Calculated properties

bare Cu(100) slab, reaction aniline → C6H6N* + H* (by C-H scission), 1.01 nm² cell by RPBE//r²SCAN+rVV10 (remark: r2SCAN+rVV10 missed its lab check on barriers) → activation barrier (from the adsorbed state) 1.05 eV, transition-state energy (relative to the separated reactants) 1.82 eV
OH-terminated amorphous Al2O3 (7.2 OH nm⁻²), reaction Ru(tmm)(CO)3 → Ru(tmm)(CO)2* + CO (Ru(tmm)(CO)3 = tricarbonyl(trimethylenemethane)ruthenium), 1.11 nm² cell by ωB97M-V//r²SCAN+rVV10 (remark: r2SCAN+rVV10 missed its lab check on barriers; a lower path may exist; one patch of a glass that a learned potential made; the slab has a lower form) → activation barrier (from the adsorbed state) 1.51 eV, transition-state energy (relative to the separated reactants) 0.70 eV